r²SCAN predicts that Ba₂Mg₂AgAu₃Zn₂ in C2, monoclinic has a mean bond length between the Ba site and its 8 nearest neighbours of 3.397 Å. HSE06 predicts that BaAg₂GeS₃Se in P2₁, monoclinic has a mean bond length between the Ba site and its 8 nearest neighbours of 3.352 Å.